When Al(CH₃)₃Cl* → Al(CH₃)₃* + Cl* on Al/Cu-terminated η2-CuAl(001) (axes b < c < a) is calculated with rev-vdW-DF2 (remark: the saddle has no imaginary mode on a rigid slab; an earlier saddle may be higher), the Al-Cl distance in the transition state (breaking bond) is 3.18 Å, the net Bader charge on the adsorbate in the transition state is -1.24 e and the zero-point correction to the forward barrier is -0.01 eV.
When an In atom (bonded to 6 O; 3.21 Å from the defect) at an O vacancy holding two H (charge +2; as one H on metal and a hydroxyl; the missing O was bonded to 2 In and 1 Zn; nearest metals In at 1.8 Å, Zn at 2.5 Å, Zn at 2.7 Å, In at 2.8 Å and Zn at 3.2 Å) in amorphous indium gallium zinc oxide with an atomic ratio of In:Ga:Zn = 2:1:2 is calculated with r2SCAN (remark: such values missed their lab check, which had only other elements; a learned potential made the glass; the structure isn't a minimum in HSE06; includes a lasting rearrangement of the glass; the sign means little, as η is near 1), the quadrupole coupling C_Q of ¹¹⁵In is -125 MHz and the field-gradient asymmetry η is 0.93.
We ran rev-vdW-DF2 on an ordered monolayer of the thiol C4H10S (R-SH → RS* + H*, R = butyl, H* on a surface anion) on unmodified MgO (100) surface (surface density 3.79 molecules per nm², 1 in each cell) (remark: this kind of calculation missed its lab check; such tilts were far too large; protons moved, so the layer isn't quite the equation's product) and found that its tilt of the tails from the surface normal is 40 degrees.
When the reaction CoCp2 → Co(C5H5)* + C5H5* (dissociative adsorption) on unpassivated Ru(0001) surface (slab model with a 1.01 nm² lateral cell) is calculated with r2SCAN+rVV10 (remark: this method missed its lab check on barriers; a lower path may exist; the saddle may be that of another motion), the activation barrier (from the adsorbed state) is 0.47 eV, the transition-state energy (relative to the separated reactants) is -1.45 eV and the reverse barrier is 2.73 eV.
When a B dopant on a Si site neighboring a B dopant on a Si site in 4H-SiC (4H polytype, 0 charge state, C1 symmetry) is calculated with HSE06 at r2SCAN's lattice, the bond length B-C (the shortest at the defect) is 1.594 Å and the mean distance from B to 3 C neighbours (for the defect's B with the longer distance to its nearest C) is 1.635 Å.
When fluorine substituting for oxygen in amorphous gallium zinc oxide with Ga:Zn = 1:1 (arithmetic mean of 5 sites, each with 1 Ga and 1 Zn adjacent to the defect anion, EF at the CB edge, μ set by ½F₂ and ½O₂) is calculated with HSE06 (remark: a learned potential made the glass; not checked against measurements), the formation energy (charge +1) is 0.11 eV.
We ran r2SCAN on an O atom (bonded to 1 In and 2 Ga; 3.39 Å from the defect) at interstitial H (charge +1; as a hydroxyl; nearest metals Ga at 2.4 Å, Ga at 2.6 Å, In at 2.7 Å, Ga at 2.8 Å and Ga at 3.0 Å) in amorphous indium gallium zinc oxide with an atomic ratio of In:Ga:Zn = 2:3:1 (remark: such values missed their lab check; a learned potential made the glass) and found that its quadrupole coupling C_Q of ¹⁷O is 5.25 MHz and its field-gradient asymmetry η is 0.04.
We ran detailed balance with unit sticking on optB88-vdW//rev-vdW-DF2 on Zr(CH3O)(MeCp)2(CH3) adsorbed on Al-terminated D023-ZrAl3(110) (remark: the same calculation in rev-vdW-DF2 missed its lab check on binding energies) and found that its log10 of the desorption rate constant in s⁻¹ (200 °C) is 5.2, its log10 of the desorption rate constant in s⁻¹ (300 °C) is 7.8 and its log10 of the desorption rate constant in s⁻¹ (400 °C) is 9.5.
We ran ωB97X-D3(BJ) on the homogeneous gas-phase step Rh(Me-amd)(CO)₂ + CH₃ ⟶ Rh(CH₃NC(CH₃)NCH₂)(CO)₂ + CH₄, with Me-amd = N,N'-dimethylacetamidinate (Me-amd: N,N'-dimethylacetamidinate) and found that its Hirshfeld charge on the Rh in the first product is 0.19 e, its C-H distance (new bond in the second product) is 1.10 Å, its C-H Mayer bond order (new bond in the second product) is 1.00 and its Hirshfeld charge on the C in the second product is -0.17 e.
When an Al dopant on a Hf site neighboring an Al dopant on a Hf site in ordered Hf₀.₅Zr₀.₅O₂ in Pc, no. 7 (polar orthorhombic phase, Hf and Zr in alternate (001) planes, charge -1, spin 1/2, about C1 symmetry, nucleus: Al with 6 O at 1.86 to 2.03 Å, part of the defect, 1.86 Å from the atom with the most spin) is calculated with r2SCAN on HSE06 geometries (remark: this charge is never the stable one), the quadrupole coupling eQVzz/h of ²⁷Al is -5.91 MHz and the net spin on the atom (in its Voronoi cell) is -0.009 electrons.
When Al on Zr's site next to Ta on Zr's site in monoclinic ZrO2 in P21/c (charge +1, spin 1/2, about C1 symmetry, nucleus: Al with 6 O at 1.85 to 2.07 Å, part of the defect, 2.07 Å from the atom with the most spin) is calculated with HSE06 (remark: a lower, rearranged state exists; the isotropic part lacks core polarization), the principal ²⁷Al hyperfine value (smallest in size) is -15.0 MHz, the principal ²⁷Al hyperfine value (middle in size) is -17.6 MHz and the principal ²⁷Al hyperfine value (largest in size) is -17.7 MHz.
When the transition state of the gas-phase protolysis Ti(N(CH3)2)3Cp + HCOOH → Ti(N(CH3)2)2(HCOO)Cp + HN(CH3)2 (spin multiplicity 1, reaction step 1/2) is calculated with ωB97X-D3(BJ), the H-N distance (bond that the reaction forms) is 1.38 Å and the H-N Mayer bond order (bond that the reaction forms) is 0.32.
When the band of the antisymmetric Si-N stretch of N bonded to Hf and two Si (one mode per cell) at the reacting site after the step N-H* + N-Hf(NH2)3* → (N)2Hf(NH2)2* + NH3 (earlier: HfCl4 binds at N-H and loses Cl as HCl, then NH3 replaces the grafted group's Cl with NH2, releasing HCl (three times)) on β-Si3N4(0001) with 6.0 NH2 and 6.0 NH per nm² (1.5 nm² cell) is calculated with r2SCAN+rVV10 (remark: such values missed their lab check in r2SCAN+rVV10; the product may have lower forms), the harmonic wavenumber is 1128 cm-1 and the harmonic wavenumber with D in place of H is 1128 cm-1.
We ran HSE06 on Y on La's site next to a vacancy of O in hexagonal La2O3 in P-3m1 (charge -1, spin 1/2, on the O site with 6 La at a mean 2.73 Å, about C1 symmetry) (remark: this charge is never the stable one; the defect's images may have set the spin's place) and found that its net spin on all the La atoms is 0.44 electrons, its net spin on all the O atoms is 0.48 electrons and its net spin on all the Y atoms is 0.08 electrons.
We ran r2SCAN molecular dynamics on one impact of a neutral 25 eV Ar atom on Si₀.₅Ge₀.₅(100)-p(2×2) (clean, buckled dimers) (normal impact, in-plane distance from the aim point 0.80 Å for outermost-layer Ge and 1.81 Å for Ge at depth 1.5 Å, sample at 0 K, depths referenced to the topmost host atom, negative outward) (remark: one trajectory, not a mean) and found that its kinetic energy of the slab (at 520.4 fs) is 5.25 eV.
We ran r2SCAN+rVV10 on the band of the antisymmetric Mo-Cl stretch of Cl bonded to Mo (one mode per cell) at the reacting site after the step O-MoCl4* + AlMe3 → O-MoMeCl3* + AlMe2Cl (earlier: MoCl5 binds at O-H and loses Cl as HCl) on α-cristobalite SiO2(101) with 4.9 single silanols per nm² (1.6 nm² cell) (remark: the product may have lower forms) and found that its mean length of the stretching bonds is 2.292 Å and its Cartesian force constant between the bond's two atoms (along the bond) is 11.2 eV/Å².
We ran ωB97M(2) with measured sublimation enthalpies on the overall Mo(s) deposition reaction from Mo(C₆H₆)₂(g) and 3 N₂H₄(g), releasing C₆H₆(g), 6 HCN(g) and 6 H₂(g) (remark: the same calculation in ωB97M-V missed its lab check) and found that its reaction enthalpy at 298 K is 3.31 eV.
We ran LAK on r2SCAN geometries on a hydroxyl's H at interstitial H (charge -1; with two electrons trapped on metals) in a-InZnO (In:Zn = 1:3) (remark: such values missed their lab check, which had only other elements; a learned potential made the glass; most sites may ionize in a larger cell; most sites include a lasting rearrangement of the glass; most sites are probably less stable than at charge +1) and found that its size of the quadrupole coupling C_Q of ²H (mean over 29 sites) is 0.229 MHz, its size of the quadrupole coupling C_Q of ²H (lowest of 29 sites) is 0.085 MHz, its size of the quadrupole coupling C_Q of ²H (highest of 29 sites) is 0.301 MHz, its scatter (1σ) of the size of the quadrupole coupling C_Q of ²H (over 29 sites) is 0.055 MHz, its size of the quadrupole coupling C_Q of ²H (mean over the 3 sites where its O is bonded to 2 In and 1 Zn) is 0.202 MHz and its size of the quadrupole coupling C_Q of ²H (mean over the 14 sites where its O is bonded to 1 In and 2 Zn) is 0.222 MHz.
We ran optB88-vdW//rev-vdW-DF2 on cyclo[C(CH₂CH₃)CH₂CH₂CH₂CH]* on Al-terminated NiAl(100) (remark: the same calculation in rev-vdW-DF2 missed its lab check) and found that its adsorption energy (negative if bound) is -1.80 eV and its formation energy (against CH4(g) and H2(g)) is 4.08 eV.
When the reaction CBr4(g) → CBr3* + Br* (dissociative adsorption; CBr3 goes to the In atom and Br to the As atom) at two bonded surface atoms (bare In and bare As) on clean (110) face of InAs (slab model with a 1.57 nm² lateral cell) is calculated with transition-state theory on rev-vdW-DF2//r2SCAN+rVV10 (remark: r2SCAN+rVV10 missed its lab check on barriers; other bonds change too; the saddle may be that of another motion), the log10 of the rate of crossing the barrier in s⁻¹ (from the gas at 1 Torr, per free site, 400 °C) is 3.1, the log10 of the rate of crossing the barrier in s⁻¹ (from the gas at 1 Torr, per free site, 550 °C) is 3.0 and the log10 of the rate of crossing the barrier in s⁻¹ (from the gas at 1 Torr, per free site, 700 °C) is 2.9.
When the band of the O-H stretch of hydrogen-bonded OH bonded to two Hf (one mode per cell) at the reacting site before the step O-H* + InMe3 → O-InMe2* + CH4 on hydroxylated m-HfO₂(1̄11) with 2.3 terminal and 2.3 bridging OH groups per nm² (computational cell 1.3 nm² in area) is calculated with r2SCAN+rVV10 (remark: not checked against measurements), the infrared intensity (per cell, field normal to the surface) is 38 km/mol.
When an O atom (neighbours Zn at 1.98 Å (which has 4 O), Zn at 2.00 Å (5 O), Zn at 2.08 Å (4 O), In at 2.18 Å (5 O); 2.71 Å from the defect) at an O vacancy (charge +2; the missing O was bonded to 2 In and 1 Zn; nearest metals Zn at 2.3 Å, In at 2.3 Å, In at 2.8 Å, In at 3.1 Å and In at 3.2 Å) in amorphous In-Ga-Zn oxide (In:Ga:Zn = 2:1:3) is calculated with r2SCAN with half a core hole (remark: such values missed their lab check; a learned potential made the glass), the shift of the onset of the O K-edge absorption (relative to the same atom without the defect) is -0.43 eV and the shift of the centroid of the O K-edge absorption (relative to the same atom without the defect) is 0.06 eV.
We ran r2SCAN on HfO₂:La (Pca2₁, La on 12.5% of cation sites, 3.12% of O sites vacant for charge balance), dopants filling adjacent (010) cation planes in turn (zero stress, Hf₂₈La₄O₆₂ supercell, homogeneous switching via Pbcm with O atoms crossing the cation planes) (remark: the same calculation in r2SCAN+rVV10 missed its lab check; includes an atom's hop to another site; real films switch at far lower fields) and found that its intrinsic coercive field from the path's steepest slope (forward) is 19.1 MV/cm and its intrinsic coercive field from the path's steepest slope (backward) is 16.3 MV/cm.
When a Se vacancy with added 2 H near the interface of amorphous Al2O3 on monolayer WSe2 (1.6 Å from interface 1, on the WSe₂ monolayer side) is calculated with HSE06+D3(BJ) (remark: one site in one model; this method missed its lab check), the isotropic W-183 hyperfine coupling of the atom with the most spin (charge state -1) is -35.3 MHz.